Computed values

With HSE06@PBE, we obtain for SiGe5N8 in Pm, No. 6 ([010] axis strained uniaxially by +2.4%) a theoretical electronic band gap of 3.5 eV.

Calculations on Zn2SnGeO6 in R3, No. 146 (biaxially strained by +1.5% in the (10-10) plane, cell otherwise fixed) with AM05 yield a theoretical electronic band gap of 1.2 eV.

Calculations on TaMoN in P4/nmm, No. 129 (-0.75% (110) biaxial strain) with r2SCAN yield a theoretical electronic band gap of 0.0 eV.

Calculations on AlBN2 in Cmm2, No. 35 with HSE06@PBE yield a theoretical electronic band gap of 3.5 eV.

With GW (G0W0@PBEsol), we obtain for InAgSi2O6 in I-42m, No. 121 (pressure: 12 GPa) a theoretical electronic band gap of 1.9 eV.

Calculations on BaSrTi2O6 in Amm2, No. 38 with HSE06 yield a theoretical electronic band gap of 3.3 eV. Experimentally, Ba0.5Sr0.5TiO3 (alloy, Pm-3m) has an optical gap of 3.05 eV (film, spin-coated at 5500 rpm on Si(100), annealed 850 C, reflectance Tauc plot).

With HSE06, we obtain for Cs2PbS3 in Cmcm, No. 63 a theoretical electronic band gap of 1.3 eV.

Calculations on Cs2ClBr in P4mm (-1.5% biaxial strain in the (001) plane) with PBE0@PBE yield a theoretical electronic band gap of 6.4 eV.